Relaxed structures from a DFT study of interstitial O in Ga7AlAs8 (F-43m)

They can include metastable forms and reference structures, such as a clean host or a free molecule. Learned potentials proposed many of the starting structures, and made any amorphous part.

A periodic cell (Al4As32Ga28O), relaxed in HSE06 with forces of up to 0.32 eV/Å left:
65
Lattice="0 11.3396 0 -11.3396 0 0 0 0 11.3396" pbc="T T T"
Ga -8.508 2.838 0.026
Ga -8.534 8.486 -0.001
Al -5.662 11.322 0.038
As -1.465 6.987 1.327
As -7.108 1.391 1.431
As -1.423 1.417 1.413
As -9.93 4.249 1.439
As -4.287 4.215 1.407
As -7.122 7.062 1.412
As -9.95 9.905 1.42
As -4.261 9.884 1.422
Ga -0.042 8.38 2.706
Ga -2.891 0.037 2.802
Ga -5.698 2.815 2.844
Ga -0.014 2.834 2.846
Ga -2.876 5.63 2.817
Ga -5.712 8.474 2.826
Ga -8.537 5.679 2.867
Ga -8.532 11.324 2.855
As -1.726 9.587 3.994
As -1.433 4.259 4.249
As -4.391 6.952 4.223
As -9.922 1.435 4.261
As -4.267 1.422 4.28
As -7.132 4.22 4.253
As -9.96 7.117 4.27
As -7.095 9.913 4.254
O -0.625 10.115 5.254
Ga -3.017 8.342 5.643
Ga -8.517 2.827 5.685
Ga -2.83 2.844 5.679
Al -5.748 5.595 5.696
Ga -0.018 5.672 5.673
Ga -8.526 8.536 5.691
Ga -5.688 11.33 5.681
Al -11.15 0.119 5.891
As -7.082 1.423 7.109
As -1.415 1.461 7.127
As -4.259 4.245 7.092
As -9.932 4.258 7.093
As -7.114 7.077 7.08
As -1.441 7.104 7.064
As -4.262 9.9 7.072
As -9.792 9.958 7.227
Ga -5.659 2.829 8.52
Ga -0.001 2.852 8.531
Ga -8.522 5.676 8.516
Ga -2.833 5.672 8.492
Ga -11.338 8.528 8.479
Ga -5.685 8.491 8.494
Ga -2.826 11.324 8.489
Ga -8.411 0.01 8.617
As -9.915 1.425 9.946
As -4.263 1.375 9.924
As -7.103 4.241 9.921
As -1.44 4.237 9.918
As -9.962 7.077 9.921
As -4.277 7.066 9.905
As -1.423 9.913 9.922
As -7.042 9.89 9.987
Ga -2.855 2.812 11.327
Al -0.002 5.609 11.311
Ga -5.69 5.655 11.336
Ga -2.855 8.482 11.305
Ga -0.005 11.334 11.337

A periodic cell (Al4As32Ga28O, charge -2), relaxed in HSE06 with forces of up to 0.22 eV/Å left:
65
Lattice="0 11.3396 0 -11.3396 0 0 0 0 11.3396" pbc="T T T"
Ga -3.054 2.612 0.187
Al -5.353 0.314 0.307
As -7.236 1.426 1.421
O -4.292 1.378 1.362
As -1.297 1.422 1.421
As -9.918 4.301 1.427
As -4.245 4.371 1.421
As -7.114 7.098 1.423
As -1.367 7.092 1.431
As -4.236 9.772 1.421
As -9.907 9.893 1.422
Ga -3.021 0.173 2.635
Ga -5.486 2.638 2.627
Ga -8.55 -0.001 2.861
Ga -11.287 2.848 2.852
Ga -8.461 5.65 2.88
Ga -2.819 5.719 2.852
Ga -5.666 8.457 2.859
Ga -0.01 8.544 2.881
As -6.994 4.207 4.196
As -1.459 10.006 4.196
As -9.923 1.422 4.304
As -1.405 4.262 4.26
As -9.906 7.096 4.259
As -4.243 7.085 4.303
As -7.08 9.924 4.256
As -4.243 1.422 4.356
Ga -8.466 2.89 5.636
Ga -2.778 8.539 5.64
Ga -2.817 2.85 5.711
Ga -11.322 5.681 5.688
Al -5.697 5.661 5.665
Ga -8.496 8.512 5.694
Ga -5.673 11.337 5.709
Al -0.006 11.307 5.665
As -7.116 1.429 7.082
As -1.365 1.429 7.083
As -9.91 4.251 7.103
As -4.237 4.302 7.084
As -7.057 7.114 7.113
As -1.415 7.091 7.101
As -9.894 9.949 7.116
As -4.241 9.893 7.08
Ga -5.671 2.86 8.445
Ga -2.806 11.332 8.444
Ga -0.029 2.885 8.548
Ga -2.782 5.637 8.55
Ga -8.501 5.695 8.51
Ga -11.315 8.505 8.51
Ga -5.692 8.576 8.568
Ga -8.429 11.313 8.569
As -4.251 1.413 9.756
As -9.915 1.426 9.889
As -7.081 4.258 9.922
As -4.244 7.089 9.891
As -1.406 9.928 9.925
As -1.486 4.178 10.028
As -9.908 7.099 9.954
As -6.937 10.067 10.06
Ga -8.554 2.862 11.333
Ga -5.676 5.719 11.335
Al -0.02 5.651 11.319
Ga -2.805 8.451 11.331
Ga -8.436 8.569 11.293
Ga -11.284 11.334 11.335

A periodic cell (Al4As32Ga28O), relaxed in DD-RSH-CAM with forces of up to 0.48 eV/Å left:
65
Lattice="0 11.3396 0 -11.3396 0 0 0 0 11.3396" pbc="T T T"
Ga -8.508 2.838 0.026
Ga -8.535 8.486 -0.001
Al -5.661 11.321 0.041
As -1.463 6.984 1.324
As -7.105 1.389 1.429
As -1.421 1.417 1.412
As -4.287 4.215 1.406
As -9.93 4.253 1.437
As -7.123 7.062 1.412
As -9.95 9.906 1.422
As -4.257 9.888 1.424
Ga -0.042 8.381 2.706
Ga -2.887 0.04 2.807
Ga -5.697 2.815 2.845
Ga -0.015 2.835 2.845
Ga -2.876 5.63 2.817
Ga -5.711 8.475 2.826
Ga -8.538 5.682 2.87
Ga -8.531 11.322 2.855
As -1.719 9.592 4.003
As -1.431 4.261 4.249
As -4.397 6.947 4.226
As -9.929 1.429 4.261
As -4.266 1.423 4.282
As -7.133 4.22 4.255
As -9.961 7.12 4.27
As -7.093 9.913 4.254
O -0.625 10.111 5.255
Ga -3.018 8.342 5.643
Ga -8.521 2.824 5.685
Ga -2.83 2.845 5.677
Al -5.751 5.591 5.697
Ga -0.017 5.673 5.674
Ga -8.526 8.537 5.689
Ga -5.687 11.331 5.681
Al -11.154 0.114 5.888
As -7.082 1.423 7.109
As -1.415 1.456 7.12
As -4.26 4.248 7.09
As -9.932 4.258 7.093
As -7.112 7.076 7.076
As -1.44 7.106 7.063
As -4.261 9.901 7.071
As -9.793 9.96 7.225
Ga -5.659 2.829 8.52
Ga -0.001 2.849 8.528
Ga -8.522 5.676 8.516
Ga -2.832 5.675 8.491
Ga -5.684 8.491 8.493
Ga 0 8.529 8.478
Ga -2.826 11.323 8.489
Ga -8.41 0.011 8.619
As -9.916 1.427 9.946
As -4.267 1.371 9.927
As -7.103 4.242 9.92
As -1.439 4.238 9.917
As -9.966 7.075 9.923
As -4.277 7.066 9.905
As -1.422 9.914 9.922
As -7.037 9.891 9.99
Ga -2.855 2.812 11.327
Al -0.002 5.607 11.31
Ga -5.69 5.656 11.336
Ga -2.855 8.483 11.305
Ga -0.004 11.334 11.337

A periodic cell (Al4As32Ga28O, charge -2), relaxed in DD-RSH-CAM with forces of up to 0.30 eV/Å left:
65
Lattice="0 11.3396 0 -11.3396 0 0 0 0 11.3396" pbc="T T T"
Ga -3.064 2.603 0.197
Al -5.343 0.325 0.321
As -7.237 1.426 1.419
O -4.29 1.381 1.367
As -1.292 1.423 1.422
As -9.918 4.305 1.426
As -4.242 4.376 1.421
As -7.114 7.098 1.421
As -1.361 7.087 1.425
As -4.24 9.772 1.419
As -9.909 9.893 1.421
Ga -3.026 0.18 2.629
Ga -5.479 2.632 2.621
Ga -11.286 2.85 2.852
Ga -8.459 5.651 2.88
Ga -2.816 5.72 2.853
Ga -5.668 8.456 2.86
Ga -0.014 8.545 2.879
Ga -8.551 11.337 2.86
As -6.984 4.203 4.192
As -1.46 10.02 4.194
As -9.925 1.42 4.306
As -1.406 4.26 4.256
As -9.91 7.095 4.26
As -4.248 7.08 4.306
As -7.076 9.931 4.252
As -4.242 1.423 4.359
Ga -8.466 2.889 5.637
Ga -2.779 8.539 5.637
Ga -2.815 2.851 5.709
Ga -11.326 5.68 5.686
Al -5.699 5.66 5.667
Ga -8.492 8.513 5.686
Ga -5.67 11.335 5.71
Al -0.004 11.309 5.668
As -7.115 1.427 7.081
As -1.363 1.43 7.08
As -9.913 4.254 7.102
As -4.238 4.303 7.08
As -7.062 7.112 7.112
As -1.413 7.093 7.103
As -9.893 9.943 7.111
As -4.239 9.891 7.081
Ga -5.674 2.862 8.443
Ga -2.804 11.332 8.443
Ga -0.029 2.883 8.55
Ga -8.499 5.689 8.513
Ga -11.316 8.506 8.514
Ga -2.784 5.636 8.55
Ga -5.692 8.575 8.568
Ga -8.431 11.313 8.568
As -4.256 1.41 9.755
As -9.916 1.424 9.891
As -7.076 4.256 9.927
As -4.242 7.09 9.892
As -1.411 9.929 9.926
As -1.495 4.17 10.037
As -9.91 7.095 9.955
As -6.929 10.076 10.063
Ga -8.556 2.864 11.331
Al -0.021 5.645 11.317
Ga -5.674 5.72 11.334
Ga -2.803 8.451 11.332
Ga -8.435 8.572 11.292
Ga -11.287 11.332 11.334
